Simulation summary

## V6Pd3NiAg2 (space group C2/m)
BLYP results
remark: doubtful: it includes the strain energy of another functional's geometry
energy relative to the composition-weighted average of V2PdAg and V2PdNi in their P4/mmm forms: 0.595 meV/atom